When a Zn atom (bonded to 4 O; 3.54 Å from the defect) at an O vacancy (charge +2; the missing O was bonded to 1 Ga and 3 Zn; nearest metals Zn at 2.3 Å, Zn at 2.4 Å, Zn at 2.6 Å, Ga at 3.0 Å and Zn at 3.4 Å) in amorphous indium gallium zinc oxide with an atomic ratio of In:Ga:Zn = 2:1:3 is calculated with LAK on r2SCAN geometries (remark: such values missed their lab check; a learned potential made the glass), the ⁶⁷Zn C_Q is 20.3 MHz. When a Zn atom (bonded to 4 O; 3.05 Å from the defect) at interstitial H (charge +1; as a hydroxyl; nearest metals Zn at 2.4 Å, Zn at 2.4 Å, Zn at 2.6 Å, Zn at 2.6 Å and In at 2.6 Å) in indium zinc oxide (amorphous, 1 In per 3 Zn) is calculated with LAK on r2SCAN geometries (remark: such values missed their lab check; a learned potential made the glass; the sign means little, as η is near 1), the ⁶⁷Zn C_Q is 12.6 MHz. We ran r2SCAN on a Zn atom (bonded to 4 O; 3.84 Å from the defect) at an O vacancy (charge 0; the missing O was bonded to 2 In and 2 Zn; nearest metals In at 1.7 Å, Zn at 1.9 Å, Zn at 2.1 Å, In at 2.9 Å and Zn at 3.2 Å) in indium zinc oxide (amorphous, 1 In per 5 Zn) (remark: such values missed their lab check; a learned potential made the glass; it may ionize in a larger cell) and found that its ⁶⁷Zn C_Q is 15.0 MHz and its EFG asymmetry parameter η is 0.68. We ran HSE06 on r2SCAN geometries on a Zn atom (bonded to 4 O; 3.89 Å from the defect) at interstitial H (charge -1; as H on metal; nearest metals Zn at 1.7 Å, Zn at 1.8 Å, Zn at 1.9 Å, Zn at 2.4 Å and Ga at 3.1 Å) in amorphous indium gallium zinc oxide with an atomic ratio of In:Ga:Zn = 1:3:6 (remark: such values missed their lab check; a learned potential made the glass; usually not the lowest form at this charge; includes a lasting rearrangement of the glass) and found that its ⁶⁷Zn C_Q is -16.7 MHz. We ran r2SCAN on a Zn atom (bonded to 4 O; to 3 O without the defect; 2.58 Å from the defect) at interstitial H (charge +1; as a hydroxyl; nearest metals Ga at 2.4 Å, Zn at 2.6 Å, In at 2.7 Å, Ga at 3.2 Å and Zn at 3.3 Å) in low-density non-crystalline InGaZnO₄ (mass density 4.75 g/cm³) (remark: such values missed their lab check; a learned potential made the glass; includes a lasting rearrangement of the glass) and found that its ⁶⁷Zn C_Q is -38.1 MHz and its EFG asymmetry parameter η is 0.54. We ran r2SCAN on a Zn atom (neighbours O at 1.91, 1.97, 2.02 and 2.13 Å; nearest metal In at 3.09 Å; 1.99 Å from the defect) at an O vacancy (charge +2; the missing O was bonded to 2 Ga and 1 Zn; nearest metals Zn at 2.0 Å, Ga at 2.4 Å, Ga at 3.0 Å, Zn at 3.5 Å and In at 3.6 Å) in amorphous In-Ga-Zn oxide (In:Ga:Zn = 1:4:1) (remark: such values missed their lab check; a learned potential made the glass) and found that its ⁶⁷Zn C_Q is 50.5 MHz and its EFG asymmetry parameter η is 0.29. We ran LAK on r2SCAN geometries on a Zn atom (bonded to 4 O at 1.92 to 2.10 Å) in amorphous indium gallium zinc oxide with an atomic ratio of In:Ga:Zn = 1:1:4 (defect-free, quenched sample 5) (remark: such values missed their lab check; a learned potential made the glass) and found that its ⁶⁷Zn C_Q is 23.5 MHz. We ran HSE06 on r2SCAN geometries on a Zn atom (bonded to 4 O; 3.96 Å from the defect) at an O vacancy with one H 4.0 Å away (charge -1; as H on metal; the missing O was bonded to 1 Ga and 2 Zn; the metals nearest to the vacant site are Zn at 1.4 Å, Zn at 1.7 Å, Ga at 2.1 Å, Ga at 3.1 Å and Zn at 3.2 Å) in gallium zinc oxide (amorphous, 1 Ga per 2 Zn) (remark: such values missed their lab check; a learned potential made the glass; metals trap two of the electrons, and in HSE06 such forms are almost never as stable as charge +1) and found that its ⁶⁷Zn C_Q is 25.3 MHz. When a Zn atom (bonded to 4 O; 3.54 Å from the defect) at an O vacancy (charge 0; the missing O was bonded to 3 In and 1 Zn; nearest metals Zn at 1.5 Å, In at 2.1 Å, In at 2.1 Å, In at 2.6 Å and In at 3.5 Å) in amorphous In-Ga-Zn oxide (In:Ga:Zn = 2:1:1) is calculated with LAK on r2SCAN geometries (remark: such values missed their lab check; a learned potential made the glass; it may ionize in a larger cell; the sign means little, as η is near 1), the ⁶⁷Zn C_Q is -15.1 MHz. When a Zn atom (bonded to 4 O; to 5 O without the defect; 3.96 Å from the defect) at an O vacancy (charge +2; the missing O was bonded to 2 In and 1 Ga; nearest metals In at 2.0 Å, Ga at 2.1 Å, In at 2.7 Å, Zn at 3.1 Å and Ga at 3.1 Å) in amorphous indium gallium zinc oxide with an atomic ratio of In:Ga:Zn = 4:1:1 is calculated with r2SCAN (remark: such values missed their lab check; a learned potential made the glass; the sign means little, as η is near 1), the ⁶⁷Zn C_Q is -15.1 MHz and the EFG asymmetry parameter η is 0.95. When a Zn atom (bonded to 4 O; 3.52 Å from the defect) at an O vacancy (charge +2; the missing O was bonded to 1 In and 2 Zn; nearest metals Zn at 2.1 Å, Zn at 2.1 Å, In at 2.5 Å, In at 3.4 Å and Zn at 3.5 Å) in indium zinc oxide (amorphous, 1 In per 1 Zn) is calculated with LAK on r2SCAN geometries (remark: such values missed their lab check; a learned potential made the glass), the ⁶⁷Zn C_Q is 12.2 MHz. We ran LAK on r2SCAN geometries on a Zn atom (bonded to 4 O; to 5 O without the defect; 2.26 Å from the defect) at interstitial H (charge -1; as a hydroxyl; nearest metals Zn at 2.3 Å, In at 2.5 Å, Ga at 2.8 Å, In at 3.0 Å and Zn at 3.2 Å) in amorphous indium gallium zinc oxide with an atomic ratio of In:Ga:Zn = 5:1:6 (remark: such values missed their lab check; a learned potential made the glass; it may ionize in a larger cell; metals trap two of the electrons, and in HSE06 such forms are almost never as stable as charge +1; includes a lasting rearrangement of the glass) and found that its ⁶⁷Zn C_Q is 26.0 MHz.